Calculated properties

formula & space group & system & theory & remark & E − E(R3m order, 57% unlike pairs) [meV per atom] \\
\hline
AlCu3Ti & R-3m, No. 166 & R-3m ordered phase, 57% dissimilar pairs & EAM (force field) & doubtful: a label or description may not fit the structure that was computed & 3.204 \\